Relaxed structures from a DFT study of the reaction NH2* + N2H4 → NHNH2* + NH3 (surface group's replacement) on amorphous Si2N2O with 1.7 NH2, 3.4 OH and 3.4 NH per nm²

They can include metastable forms, forms that only their symmetry keeps from distorting, and reference structures, such as a clean host or a free molecule. Many lattices were held, and may come from another functional. Learned potentials proposed many of the starting structures, and made any amorphous part.

A slab (28 H, 40 N, 18 O and 35 Si atoms), relaxed in r2SCAN+rVV10 with the first 43 atoms held:
121
Lattice="10.922 0 0 0.0679 10.7905 0 0 0 27.5" pbc="T T F"
H 0.708 9.594 6
H 10.115 7.177 6.79
N 0.896 10.101 6.853
H 7.609 5.787 6.981
H 4.85 7.588 7.139
H 3.106 3.447 7.18
H 0.412 4.178 7.151
H 6.426 8.573 7.28
H 3.903 5.499 7.486
H 7.761 3.693 7.649
O 9.733 1.228 7.785
H 4.053 0.94 7.923
N 7.094 8.241 7.956
Si 10.594 10.637 7.956
N 2.712 3.195 8.079
Si 4.576 6.609 8.206
Si 7.427 6.565 8.23
Si 10.137 7.73 8.165
N 9.49 9.339 8.226
N 7.232 0.273 8.261
Si 1.631 9.395 8.302
H 3.095 9.39 8.338
N 7.762 3.069 8.437
Si 1.142 3.917 8.402
H 6.286 0.528 8.525
Si 8.35 1.501 8.583
N 0.922 7.84 8.628
Si 3.59 1.934 8.909
Si 7.85 9.495 8.861
N 6.018 6.035 9.082
N 8.939 6.819 9.06
N 0.775 10.541 9.269
N 3.588 7.161 9.469
O 0.424 2.97 9.571
N 1.164 5.246 9.554
Si 1.85 6.815 9.665
O 4.874 2.335 9.835
O 2.588 1.441 10.069
Si 8.107 3.356 10.133
N 8.503 1.684 10.305
N 9.365 4.446 10.44
Si 9.002 6.091 10.548
Si 0.161 4.258 10.594
Si 1.457 0.44 10.612
N 7.676 9.659 10.614
Si 6.164 5.467 10.729
N 6.692 3.833 10.952
Si 3.827 7.166 11.19
Si 7.774 0.54 11.258
Si 5.569 2.572 11.284
O 10.331 6.617 11.289
N 2.096 7.251 11.346
O 2.445 10.025 11.265
N 7.524 6.315 11.393
O 4.796 5.886 11.495
N 0.436 1.036 11.903
N 6.267 1.109 11.942
Si 1.802 8.775 12.069
N 0.132 9.11 12.098
O 4.383 8.352 12.152
O 4.594 3.38 12.272
N 0.4 4.009 12.329
Si 7.965 9.215 12.321
Si 10.422 7.638 12.557
N 8.8 10.737 12.554
Si 10.47 10.617 12.708
Si 0.842 2.415 12.883
Si 7.996 6.423 13.036
N 8.827 7.921 12.992
N 2.463 2.243 13.309
Si 5.885 0.18 13.406
N 6.621 9.338 13.387
Si 3.705 3.378 13.597
Si 10.733 5.063 13.71
N 0.359 6.723 13.695
N 2.3 8.659 13.721
Si 3.968 8.978 13.658
N 4.283 10.676 13.676
N 8.964 5.152 13.77
O 3.175 4.83 14.08
O 10.933 2.133 14.302
N 6.868 6.488 14.3
O 10.718 10.485 14.348
Si 3.284 1.141 14.378
O 6.513 0.992 14.666
Si 6.432 8.135 14.692
Si 1.366 7.651 14.772
N 4.392 2.419 14.852
O 6.666 3.794 14.881
Si 7.672 5.061 14.977
N 4.771 8.255 14.974
N 0.595 4.572 15.157
Si 0.412 0.864 15.278
H 8.587 2 15.4
Si 2.245 5 15.442
H 4.254 7.5 15.424
H 10.874 9.174 15.43
N 2.092 0.641 15.479
Si 6.056 2.364 15.497
H 0.347 3.668 15.53
N 2.342 6.666 15.784
O 0.448 8.455 15.863
H 8.218 8.293 16.019
O 7.305 8.601 16.015
H 7.75 0.054 16.18
N 7.991 2.02 16.231
H 2.388 10.758 16.202
H 3.42 3.395 16.272
O 2.834 4.086 16.649
N 8.327 5.107 16.555
O 10.717 0.934 16.749
H 9.198 5.607 16.683
H 8.411 2.729 16.838
H 2.183 6.895 16.761
N 8.145 0.714 16.857
H 9.751 0.695 16.918
N 5.622 2.305 17.164
H 7.707 5.264 17.339
H 4.662 2.386 17.46
H 7.48 0.698 17.628
H 6.245 2.528 17.924

A slab (28 H, 40 N, 18 O and 35 Si atoms), relaxed in r2SCAN+rVV10 with the first 43 atoms held:
121
Lattice="10.922 0 0 0.0679 10.7905 0 0 0 27.5" pbc="T T F"
H 0.708 9.594 6
H 10.115 7.177 6.79
N 0.896 10.101 6.853
H 7.609 5.787 6.981
H 4.85 7.588 7.139
H 3.106 3.447 7.18
H 0.412 4.178 7.151
H 6.426 8.573 7.28
H 3.903 5.499 7.486
H 7.761 3.693 7.649
O 9.733 1.228 7.785
H 4.053 0.94 7.923
N 7.094 8.241 7.956
Si 10.594 10.637 7.956
N 2.712 3.195 8.079
Si 4.576 6.609 8.206
Si 7.427 6.565 8.23
Si 10.137 7.73 8.165
N 9.49 9.339 8.226
N 7.232 0.273 8.261
Si 1.631 9.395 8.302
H 3.095 9.39 8.338
N 7.762 3.069 8.437
Si 1.142 3.917 8.402
H 6.286 0.528 8.525
Si 8.35 1.501 8.583
N 0.922 7.84 8.628
Si 3.59 1.934 8.909
Si 7.85 9.495 8.861
N 6.018 6.035 9.082
N 8.939 6.819 9.06
N 0.775 10.541 9.269
N 3.588 7.161 9.469
O 0.424 2.97 9.571
N 1.164 5.246 9.554
Si 1.85 6.815 9.665
O 4.874 2.335 9.835
O 2.588 1.441 10.069
Si 8.107 3.356 10.133
N 8.503 1.684 10.305
N 9.365 4.446 10.44
Si 9.002 6.091 10.548
Si 0.161 4.258 10.594
Si 1.459 0.437 10.611
N 7.67 9.644 10.605
Si 6.162 5.464 10.729
N 6.686 3.827 10.955
Si 7.772 0.525 11.241
Si 3.827 7.169 11.192
Si 5.568 2.56 11.287
O 10.331 6.617 11.29
N 2.097 7.254 11.348
O 2.45 10.026 11.267
N 7.523 6.309 11.393
O 4.791 5.88 11.498
N 0.447 1.039 11.899
N 6.244 1.071 11.901
Si 1.803 8.779 12.074
N 0.135 9.112 12.102
O 4.375 8.358 12.162
N 0.431 4.016 12.32
Si 7.969 9.205 12.311
O 4.638 3.332 12.354
N 8.8 10.725 12.53
Si 10.428 7.637 12.561
Si 10.469 10.625 12.705
Si 0.851 2.416 12.882
Si 8.007 6.412 13.033
N 8.829 7.915 12.991
Si 5.885 0.159 13.375
N 2.469 2.231 13.36
N 6.616 9.321 13.373
Si 3.708 3.354 13.654
Si 10.755 5.057 13.708
N 0.369 6.722 13.695
N 2.296 8.67 13.729
Si 3.963 8.976 13.676
N 8.984 5.145 13.761
N 4.29 10.682 13.76
O 3.212 4.809 14.15
O 10.883 2.165 14.252
N 6.879 6.467 14.296
O 10.705 10.502 14.34
O 6.621 1.033 14.549
Si 3.228 1.12 14.477
Si 6.439 8.11 14.682
Si 1.357 7.663 14.782
O 6.687 3.788 14.865
N 4.381 2.4 14.958
Si 7.714 5.055 14.98
N 4.776 8.22 14.97
N 0.615 4.566 15.158
Si 0.291 0.927 15.282
Si 6.064 2.347 15.328
H 4.26 7.449 15.396
H 10.884 9.205 15.422
Si 2.25 5.01 15.488
N 1.974 0.719 15.556
H 0.332 3.685 15.561
N 2.336 6.683 15.794
O 0.427 8.467 15.856
H 8.208 8.374 16.03
O 7.271 8.597 16.017
H 7.431 0.306 16.311
H 2.288 0.211 16.386
H 3.319 3.384 16.53
N 8.348 5.131 16.548
O 10.448 1.058 16.683
H 9.285 5.491 16.669
H 4.718 9.754 16.745
H 9.463 1.096 16.784
O 2.805 4.174 16.763
H 2.2 6.929 16.77
N 6.607 2.022 16.943
N 7.594 0.944 17.09
N 4.268 10.463 17.324
H 7.011 2.836 17.393
H 7.772 5.326 17.353
H 4.859 0.438 17.457
H 7.316 0.413 17.914
H 4.116 10.043 18.236

A slab (28 H, 40 N, 18 O and 35 Si atoms), relaxed in r2SCAN+rVV10 with the first 43 atoms held:
121
Lattice="10.922 0 0 0.0679 10.7905 0 0 0 27.5" pbc="T T F"
H 0.708 9.594 6
H 10.115 7.177 6.79
N 0.896 10.101 6.853
H 7.609 5.787 6.981
H 4.85 7.588 7.139
H 3.106 3.447 7.18
H 0.412 4.178 7.151
H 6.426 8.573 7.28
H 3.903 5.499 7.486
H 7.761 3.693 7.649
O 9.733 1.228 7.785
H 4.053 0.94 7.923
N 7.094 8.241 7.956
Si 10.594 10.637 7.956
N 2.712 3.195 8.079
Si 4.576 6.609 8.206
Si 7.427 6.565 8.23
Si 10.137 7.73 8.165
N 9.49 9.339 8.226
N 7.232 0.273 8.261
Si 1.631 9.395 8.302
H 3.095 9.39 8.338
N 7.762 3.069 8.437
Si 1.142 3.917 8.402
H 6.286 0.528 8.525
Si 8.35 1.501 8.583
N 0.922 7.84 8.628
Si 3.59 1.934 8.909
Si 7.85 9.495 8.861
N 6.018 6.035 9.082
N 8.939 6.819 9.06
N 0.775 10.541 9.269
N 3.588 7.161 9.469
O 0.424 2.97 9.571
N 1.164 5.246 9.554
Si 1.85 6.815 9.665
O 4.874 2.335 9.835
O 2.588 1.441 10.069
Si 8.107 3.356 10.133
N 8.503 1.684 10.305
N 9.365 4.446 10.44
Si 9.002 6.091 10.548
Si 0.161 4.258 10.594
Si 1.45 0.445 10.61
N 7.656 9.661 10.626
Si 6.158 5.466 10.726
N 6.688 3.829 10.954
Si 3.833 7.185 11.187
Si 7.77 0.541 11.267
Si 5.566 2.568 11.291
O 10.331 6.623 11.289
N 2.1 7.266 11.345
O 2.438 10.038 11.276
N 7.521 6.315 11.368
O 4.796 5.9 11.497
N 0.417 1.041 11.886
N 6.271 1.114 11.986
O 4.398 8.384 12.138
Si 1.79 8.785 12.07
N 0.121 9.118 12.112
O 4.591 3.388 12.276
N 0.42 4.026 12.317
Si 7.957 9.216 12.346
Si 10.414 7.641 12.563
N 8.791 10.736 12.56
Si 10.461 10.63 12.719
Si 0.829 2.421 12.855
Si 7.99 6.409 13.005
N 8.814 7.908 12.987
N 2.454 2.23 13.276
Si 5.925 0.184 13.474
N 6.651 9.334 13.482
Si 3.661 3.39 13.57
Si 10.742 5.068 13.705
N 8.976 5.155 13.736
N 0.362 6.733 13.698
N 2.301 8.679 13.714
Si 3.971 8.986 13.651
N 4.311 10.689 13.74
O 3.142 4.83 14.084
N 6.811 6.402 14.21
O 10.911 2.177 14.252
Si 3.244 1.141 14.378
O 10.705 10.523 14.357
O 6.583 1.028 14.731
Si 6.399 8.027 14.699
N 4.346 2.445 14.846
O 6.732 3.723 14.825
Si 1.368 7.67 14.771
Si 7.68 5.032 14.923
N 4.742 8.204 14.942
N 0.585 4.579 15.165
Si 0.345 0.945 15.277
Si 5.965 2.395 15.4
H 4.187 7.481 15.402
H 10.901 9.212 15.417
N 2.038 0.703 15.485
Si 2.23 5.01 15.459
H 0.304 3.693 15.56
N 2.336 6.677 15.786
O 0.475 8.497 15.858
H 7.838 0.264 16.023
O 7.251 8.226 16.097
H 2.252 0.061 16.24
H 3.291 3.34 16.411
H 7.619 7.38 16.416
N 8.21 5.32 16.523
H 8.67 9.712 16.485
H 9.207 5.475 16.63
O 10.607 1.101 16.714
O 2.824 4.144 16.699
H 2.187 6.917 16.761
N 8.43 10.651 16.801
H 9.675 0.672 16.859
N 6.17 2.306 17.073
H 7.889 4.671 17.232
H 6.485 1.444 17.53
H 5.617 2.882 17.69
H 6.984 9.685 17.796
N 7.513 10.55 17.907
H 8.072 10.464 18.75

A slab (28 H, 40 N, 18 O and 35 Si atoms), relaxed in r2SCAN+rVV10 with the first 43 atoms held:
121
Lattice="10.922 0 0 0.0679 10.7905 0 0 0 27.5" pbc="T T F"
H 0.708 9.594 6
H 10.115 7.177 6.79
N 0.896 10.101 6.853
H 7.609 5.787 6.981
H 4.85 7.588 7.139
H 3.106 3.447 7.18
H 0.412 4.178 7.151
H 6.426 8.573 7.28
H 3.903 5.499 7.486
H 7.761 3.693 7.649
O 9.733 1.228 7.785
H 4.053 0.94 7.923
N 7.094 8.241 7.956
Si 10.594 10.637 7.956
N 2.712 3.195 8.079
Si 4.576 6.609 8.206
Si 7.427 6.565 8.23
Si 10.137 7.73 8.165
N 9.49 9.339 8.226
N 7.232 0.273 8.261
Si 1.631 9.395 8.302
H 3.095 9.39 8.338
N 7.762 3.069 8.437
Si 1.142 3.917 8.402
H 6.286 0.528 8.525
Si 8.35 1.501 8.583
N 0.922 7.84 8.628
Si 3.59 1.934 8.909
Si 7.85 9.495 8.861
N 6.018 6.035 9.082
N 8.939 6.819 9.06
N 0.775 10.541 9.269
N 3.588 7.161 9.469
O 0.424 2.97 9.571
N 1.164 5.246 9.554
Si 1.85 6.815 9.665
O 4.874 2.335 9.835
O 2.588 1.441 10.069
Si 8.107 3.356 10.133
N 8.503 1.684 10.305
N 9.365 4.446 10.44
Si 9.002 6.091 10.548
Si 0.161 4.258 10.594
Si 1.45 0.445 10.61
N 7.657 9.661 10.626
Si 6.158 5.466 10.726
N 6.688 3.829 10.955
Si 3.833 7.186 11.187
Si 7.77 0.541 11.267
Si 5.566 2.568 11.291
O 10.331 6.622 11.289
N 2.1 7.266 11.345
O 2.439 10.039 11.277
N 7.521 6.315 11.368
O 4.796 5.9 11.497
N 0.417 1.041 11.886
N 6.27 1.113 11.985
O 4.398 8.384 12.137
Si 1.791 8.785 12.07
N 0.121 9.118 12.111
O 4.591 3.388 12.277
N 0.421 4.026 12.317
Si 7.958 9.216 12.347
Si 10.414 7.641 12.563
N 8.79 10.736 12.561
Si 10.462 10.63 12.718
Si 0.829 2.421 12.855
Si 7.991 6.41 13.005
N 8.814 7.909 12.987
N 2.454 2.23 13.276
Si 5.925 0.183 13.473
N 6.651 9.333 13.482
Si 3.661 3.391 13.57
Si 10.742 5.069 13.704
N 8.978 5.155 13.734
N 0.363 6.734 13.697
N 2.302 8.68 13.715
Si 3.972 8.986 13.651
N 4.312 10.689 13.742
O 3.142 4.831 14.084
N 6.813 6.402 14.212
O 10.912 2.177 14.253
Si 3.245 1.141 14.378
O 10.706 10.522 14.356
O 6.583 1.028 14.729
Si 6.399 8.026 14.7
N 4.345 2.446 14.848
O 6.738 3.718 14.818
Si 1.368 7.671 14.771
Si 7.682 5.029 14.921
N 4.742 8.202 14.94
N 0.584 4.58 15.164
Si 0.347 0.944 15.277
Si 5.965 2.395 15.398
H 4.186 7.479 15.4
H 10.897 9.211 15.42
N 2.039 0.701 15.484
Si 2.229 5.011 15.459
H 0.306 3.692 15.557
N 2.335 6.678 15.786
O 0.474 8.497 15.859
H 7.834 0.269 16.026
O 7.251 8.227 16.097
H 2.251 0.049 16.232
H 3.293 3.344 16.412
H 7.619 7.382 16.416
N 8.216 5.311 16.52
H 8.66 9.711 16.481
H 9.214 5.467 16.624
O 10.611 1.099 16.714
O 2.822 4.145 16.699
H 2.184 6.917 16.761
N 8.431 10.652 16.799
H 9.678 0.67 16.857
N 6.173 2.31 17.072
H 7.897 4.659 17.228
H 6.498 1.452 17.53
H 5.61 2.876 17.688
H 6.982 9.703 17.805
N 7.525 10.559 17.915
H 8.093 10.459 18.75

A slab (28 H, 40 N, 18 O and 35 Si atoms), relaxed in r2SCAN+rVV10 with the first 43 atoms held:
121
Lattice="10.922 0 0 0.0679 10.7905 0 0 0 27.5" pbc="T T F"
H 0.708 9.594 6
H 10.115 7.177 6.79
N 0.896 10.101 6.853
H 7.609 5.787 6.981
H 4.85 7.588 7.139
H 3.106 3.447 7.18
H 0.412 4.178 7.151
H 6.426 8.573 7.28
H 3.903 5.499 7.486
H 7.761 3.693 7.649
O 9.733 1.228 7.785
H 4.053 0.94 7.923
N 7.094 8.241 7.956
Si 10.594 10.637 7.956
N 2.712 3.195 8.079
Si 4.576 6.609 8.206
Si 7.427 6.565 8.23
Si 10.137 7.73 8.165
N 9.49 9.339 8.226
N 7.232 0.273 8.261
Si 1.631 9.395 8.302
H 3.095 9.39 8.338
N 7.762 3.069 8.437
Si 1.142 3.917 8.402
H 6.286 0.528 8.525
Si 8.35 1.501 8.583
N 0.922 7.84 8.628
Si 3.59 1.934 8.909
Si 7.85 9.495 8.861
N 6.018 6.035 9.082
N 8.939 6.819 9.06
N 0.775 10.541 9.269
N 3.588 7.161 9.469
O 0.424 2.97 9.571
N 1.164 5.246 9.554
Si 1.85 6.815 9.665
O 4.874 2.335 9.835
O 2.588 1.441 10.069
Si 8.107 3.356 10.133
N 8.503 1.684 10.305
N 9.365 4.446 10.44
Si 9.002 6.091 10.548
Si 0.161 4.258 10.594
Si 1.453 0.441 10.61
N 7.652 9.663 10.616
Si 6.161 5.465 10.726
N 6.689 3.829 10.953
Si 3.833 7.174 11.187
Si 7.77 0.541 11.263
Si 5.57 2.568 11.289
O 10.334 6.615 11.291
N 2.101 7.258 11.347
O 2.444 10.035 11.275
N 7.521 6.311 11.379
O 4.794 5.887 11.494
N 0.42 1.037 11.888
N 6.277 1.121 11.989
O 4.4 8.366 12.139
Si 1.8 8.779 12.072
N 0.131 9.111 12.102
O 4.589 3.383 12.273
N 0.413 4.023 12.321
Si 7.957 9.212 12.328
N 8.794 10.73 12.547
Si 10.416 7.639 12.561
Si 10.461 10.617 12.705
Si 0.818 2.419 12.858
Si 7.993 6.411 13.02
N 8.816 7.911 12.976
N 2.445 2.236 13.279
N 6.639 9.332 13.436
Si 5.928 0.176 13.465
Si 3.657 3.389 13.562
Si 10.737 5.075 13.712
N 8.979 5.159 13.747
N 0.362 6.74 13.706
N 2.316 8.67 13.718
Si 3.99 8.973 13.653
N 4.312 10.68 13.717
O 3.161 4.832 14.084
N 6.827 6.423 14.249
Si 3.245 1.126 14.349
O 10.908 2.157 14.265
O 10.699 10.494 14.342
Si 6.444 8.074 14.711
O 6.56 0.983 14.758
N 4.354 2.431 14.829
O 6.863 3.651 14.762
Si 1.376 7.67 14.775
Si 7.679 5.052 14.948
N 4.774 8.223 14.959
N 0.6 4.567 15.154
Si 0.35 0.901 15.255
Si 5.989 2.402 15.332
H 4.239 7.482 15.411
H 10.85 9.158 15.441
N 2.045 0.653 15.45
H 0.349 3.658 15.513
Si 2.237 5.009 15.453
N 2.343 6.674 15.787
O 0.501 8.504 15.88
O 7.386 8.287 16.014
H 2.314 10.693 16.103
H 3.379 3.384 16.364
H 7.576 9.148 16.454
N 8.031 5.267 16.603
O 10.677 1.032 16.724
O 2.83 4.123 16.681
H 8.172 6.248 16.83
H 2.188 6.905 16.763
H 9.713 1.021 17.042
N 6.144 2.47 17.048
H 8.79 4.719 16.99
H 6.462 3.377 17.381
H 7.521 1.154 17.57
H 5.337 2.185 17.59
H 9.321 9.722 17.689
N 8.373 10.084 17.779
N 8.39 0.717 17.898
H 7.959 9.661 18.606
H 8.558 1.008 18.859

A slab (28 H, 40 N, 18 O and 35 Si atoms), relaxed in r2SCAN+rVV10 with the first 43 atoms held:
121
Lattice="10.922 0 0 0.0679 10.7905 0 0 0 27.5" pbc="T T F"
H 0.708 9.594 6
H 10.115 7.177 6.79
N 0.896 10.101 6.853
H 7.608 5.787 6.981
H 4.85 7.588 7.139
H 3.106 3.447 7.18
H 0.412 4.178 7.15
H 6.426 8.573 7.28
H 3.903 5.499 7.486
H 7.761 3.693 7.649
O 9.733 1.228 7.785
H 4.053 0.94 7.923
N 7.094 8.241 7.956
Si 10.594 10.637 7.956
N 2.712 3.195 8.079
Si 4.576 6.609 8.206
Si 7.427 6.565 8.23
Si 10.137 7.73 8.165
N 9.49 9.339 8.226
N 7.232 0.273 8.261
Si 1.631 9.395 8.302
H 3.095 9.39 8.338
N 7.762 3.068 8.436
Si 1.142 3.917 8.402
H 6.286 0.528 8.525
Si 8.35 1.5 8.583
N 0.922 7.84 8.628
Si 3.59 1.934 8.909
Si 7.85 9.495 8.861
N 6.018 6.035 9.082
N 8.939 6.819 9.06
N 0.775 10.541 9.269
N 3.588 7.161 9.469
O 0.424 2.97 9.571
N 1.164 5.246 9.554
Si 1.85 6.815 9.665
O 4.874 2.335 9.835
O 2.588 1.441 10.069
Si 8.107 3.356 10.133
N 8.503 1.684 10.304
N 9.365 4.446 10.44
Si 9.002 6.091 10.548
Si 0.161 4.258 10.594
Si 1.456 0.44 10.609
N 7.654 9.661 10.61
Si 6.163 5.466 10.728
N 6.688 3.829 10.953
Si 3.832 7.173 11.189
Si 7.77 0.539 11.257
Si 5.571 2.566 11.286
O 10.334 6.603 11.298
N 2.101 7.252 11.348
O 2.449 10.033 11.271
N 7.523 6.31 11.387
O 4.795 5.887 11.498
N 0.427 1.039 11.884
N 6.268 1.111 11.966
O 4.387 8.369 12.145
Si 1.8 8.777 12.065
N 0.13 9.104 12.061
O 4.596 3.358 12.293
N 0.406 4.018 12.327
Si 7.959 9.215 12.317
N 8.8 10.729 12.538
Si 10.418 7.643 12.555
Si 10.469 10.608 12.685
Si 0.817 2.413 12.872
Si 7.995 6.422 13.031
N 8.819 7.919 12.974
N 2.44 2.233 13.319
Si 5.913 0.183 13.442
N 6.626 9.342 13.405
Si 3.669 3.371 13.586
Si 10.729 5.077 13.716
N 0.352 6.745 13.712
N 2.302 8.674 13.718
Si 3.975 8.981 13.659
N 4.3 10.69 13.741
N 8.967 5.167 13.776
O 3.181 4.825 14.085
O 10.891 2.135 14.268
N 6.837 6.456 14.266
O 10.739 10.443 14.303
Si 3.226 1.125 14.407
O 6.592 0.997 14.706
Si 6.438 8.104 14.685
O 6.749 3.701 14.787
Si 1.37 7.672 14.781
N 4.346 2.429 14.884
Si 7.654 5.046 14.959
N 4.771 8.227 14.957
N 0.609 4.56 15.145
Si 0.297 0.859 15.251
Si 5.996 2.368 15.361
Si 2.244 5.007 15.439
H 4.247 7.47 15.396
N 2.004 0.676 15.507
H 0.365 3.633 15.46
H 10.792 9.086 15.575
N 2.354 6.667 15.776
O 0.522 8.466 15.93
O 7.401 8.46 15.966
H 7.636 9.388 16.063
H 2.278 10.764 16.21
H 3.367 3.357 16.327
O 10.407 0.881 16.623
N 8.112 5.155 16.592
O 2.826 4.099 16.667
H 2.207 6.904 16.752
H 8.372 6.071 16.938
N 6.234 2.291 17.055
H 10.364 1.742 17.171
H 7.521 4.66 17.25
H 9.685 3.828 17.341
H 6.618 1.438 17.436
H 5.522 2.656 17.671
N 10.144 3.154 17.962
H 1.173 3.582 17.986
N 0.381 3.717 18.609
H 9.476 2.927 18.692
H 0.261 4.724 18.697

A slab (25 H, 39 N, 18 O and 35 Si atoms), relaxed in r2SCAN+rVV10 with the first 43 atoms held:
117
Lattice="10.922 0 0 0.0679 10.7905 0 0 0 27.5" pbc="T T F"
H 0.708 9.594 6
H 10.115 7.177 6.79
N 0.896 10.101 6.853
H 7.609 5.787 6.981
H 4.85 7.588 7.139
H 3.106 3.447 7.18
H 0.412 4.178 7.151
H 6.426 8.573 7.28
H 3.903 5.499 7.486
H 7.761 3.693 7.649
O 9.733 1.228 7.785
H 4.053 0.94 7.923
N 7.094 8.241 7.956
Si 10.594 10.637 7.956
N 2.712 3.195 8.079
Si 4.576 6.609 8.206
Si 7.427 6.565 8.23
Si 10.137 7.73 8.165
N 9.49 9.339 8.226
N 7.232 0.273 8.261
Si 1.631 9.395 8.302
H 3.095 9.39 8.338
N 7.762 3.069 8.437
Si 1.142 3.917 8.402
H 6.286 0.528 8.525
Si 8.35 1.501 8.583
N 0.922 7.84 8.628
Si 3.59 1.934 8.909
Si 7.85 9.495 8.861
N 6.018 6.035 9.082
N 8.939 6.819 9.06
N 0.775 10.541 9.269
N 3.588 7.161 9.469
O 0.424 2.97 9.571
N 1.164 5.246 9.554
Si 1.85 6.815 9.665
O 4.874 2.335 9.835
O 2.588 1.441 10.069
Si 8.107 3.356 10.133
N 8.503 1.684 10.305
N 9.365 4.446 10.44
Si 9.002 6.091 10.548
Si 0.161 4.258 10.594
Si 1.458 0.439 10.608
N 7.653 9.66 10.61
Si 6.164 5.467 10.73
N 6.687 3.828 10.954
Si 3.832 7.172 11.187
Si 7.767 0.538 11.256
Si 5.567 2.568 11.289
O 10.339 6.611 11.285
N 2.102 7.255 11.347
O 2.452 10.033 11.269
N 7.523 6.31 11.394
O 4.795 5.886 11.498
N 0.431 1.038 11.885
N 6.267 1.112 11.972
O 4.392 8.369 12.139
Si 1.807 8.779 12.067
N 0.137 9.109 12.081
O 4.592 3.363 12.294
N 0.425 4.02 12.318
Si 7.961 9.208 12.315
N 8.798 10.727 12.536
Si 10.426 7.638 12.552
Si 10.465 10.614 12.685
Si 0.831 2.418 12.862
Si 8.01 6.413 13.039
N 8.827 7.916 12.97
N 2.448 2.226 13.323
Si 5.915 0.174 13.444
N 6.628 9.332 13.403
Si 3.678 3.368 13.6
N 8.987 5.147 13.744
Si 10.746 5.068 13.706
N 0.366 6.736 13.699
N 2.311 8.672 13.717
Si 3.985 8.969 13.657
N 4.303 10.677 13.745
O 3.181 4.816 14.105
O 10.894 2.155 14.253
N 6.895 6.456 14.315
O 10.709 10.479 14.319
Si 3.239 1.12 14.405
O 6.592 0.976 14.719
Si 6.449 8.097 14.696
Si 1.377 7.665 14.774
N 4.368 2.409 14.872
O 6.759 3.715 14.854
N 4.78 8.205 14.948
Si 7.722 5.03 14.986
N 0.613 4.567 15.147
Si 0.329 0.894 15.229
Si 6.015 2.361 15.375
H 4.252 7.459 15.401
N 2.011 0.665 15.507
Si 2.25 5.005 15.466
H 10.804 9.11 15.49
H 0.302 3.714 15.587
N 2.351 6.673 15.783
O 0.502 8.479 15.888
O 7.388 8.515 15.978
H 7.452 9.463 16.134
H 2.27 10.722 16.183
H 3.348 3.366 16.441
H 10.067 6.029 16.511
N 8.281 5.121 16.569
O 10.522 1.019 16.667
H 9.569 1.157 16.676
O 2.823 4.138 16.713
H 2.206 6.911 16.76
H 8.799 7.036 16.831
N 9.194 6.119 17.026
N 6.323 2.244 17.051
H 8.076 4.433 17.277
H 6.086 1.382 17.524
H 6.077 3.026 17.643

A slab (25 H, 39 N, 18 O and 35 Si atoms), relaxed in r2SCAN+rVV10 with the first 43 atoms held:
117
Lattice="10.922 0 0 0.0679 10.7905 0 0 0 27.5" pbc="T T F"
H 0.708 9.594 6
H 10.115 7.177 6.79
N 0.896 10.101 6.853
H 7.609 5.787 6.981
H 4.85 7.588 7.139
H 3.106 3.447 7.18
H 0.412 4.178 7.151
H 6.426 8.573 7.28
H 3.903 5.499 7.486
H 7.761 3.693 7.649
O 9.733 1.228 7.785
H 4.053 0.94 7.923
N 7.094 8.241 7.956
Si 10.594 10.637 7.956
N 2.712 3.195 8.079
Si 4.576 6.609 8.206
Si 7.427 6.565 8.23
Si 10.137 7.73 8.165
N 9.49 9.339 8.226
N 7.232 0.273 8.261
Si 1.631 9.395 8.302
H 3.095 9.39 8.338
N 7.762 3.069 8.437
Si 1.142 3.917 8.402
H 6.286 0.528 8.525
Si 8.35 1.501 8.583
N 0.922 7.84 8.628
Si 3.59 1.934 8.909
Si 7.85 9.495 8.861
N 6.018 6.035 9.082
N 8.939 6.819 9.06
N 0.775 10.541 9.269
N 3.588 7.161 9.469
O 0.424 2.97 9.571
N 1.164 5.246 9.554
Si 1.85 6.815 9.665
O 4.874 2.335 9.835
O 2.588 1.441 10.069
Si 8.107 3.356 10.133
N 8.503 1.684 10.305
N 9.365 4.446 10.44
Si 9.002 6.091 10.548
Si 0.161 4.258 10.594
Si 1.459 0.438 10.608
N 7.658 9.645 10.608
Si 6.161 5.462 10.729
N 6.685 3.824 10.955
Si 7.766 0.526 11.241
Si 3.832 7.173 11.189
Si 5.569 2.556 11.29
O 10.336 6.61 11.29
N 2.101 7.255 11.348
O 2.452 10.031 11.267
N 7.522 6.305 11.389
O 4.79 5.881 11.497
N 0.443 1.042 11.891
N 6.25 1.077 11.923
O 4.387 8.371 12.142
Si 1.804 8.78 12.068
N 0.134 9.111 12.083
N 0.434 4.022 12.319
Si 7.961 9.207 12.322
O 4.632 3.332 12.351
N 8.798 10.726 12.525
Si 10.423 7.641 12.553
Si 10.465 10.619 12.687
Si 0.846 2.42 12.868
Si 8.001 6.41 13.031
N 8.824 7.911 12.976
Si 5.914 0.17 13.416
N 2.46 2.234 13.358
N 6.628 9.325 13.413
Si 3.697 3.364 13.643
Si 10.754 5.072 13.706
N 0.366 6.741 13.7
N 2.306 8.681 13.72
Si 3.981 8.974 13.662
N 8.992 5.152 13.751
N 4.305 10.686 13.766
O 3.201 4.817 14.137
O 10.895 2.168 14.249
N 6.871 6.44 14.291
O 10.708 10.488 14.317
Si 3.232 1.118 14.447
O 6.635 1.045 14.593
Si 6.443 8.091 14.707
Si 1.368 7.677 14.776
O 6.779 3.723 14.901
N 4.773 8.206 14.949
N 4.362 2.413 14.953
Si 7.729 5.045 14.982
Si 0.292 0.909 15.244
N 0.609 4.577 15.156
Si 6.033 2.347 15.36
H 4.243 7.462 15.402
N 1.983 0.668 15.53
H 0.342 3.68 15.534
Si 2.245 5.019 15.481
H 10.796 9.129 15.486
N 2.342 6.688 15.788
O 0.484 8.489 15.886
O 7.329 8.529 16.016
H 2.228 10.706 16.19
H 7.815 7.803 16.428
H 3.364 3.413 16.467
O 10.438 1.062 16.646
H 9.475 1.249 16.635
N 8.309 5.266 16.561
O 2.797 4.155 16.739
H 9.298 5.447 16.679
H 2.205 6.932 16.764
N 6.316 2.083 17.043
H 7.389 0.351 17.093
N 7.541 1.345 17.276
H 7.955 4.671 17.298
H 5.537 1.706 17.576
H 7.782 1.451 18.257
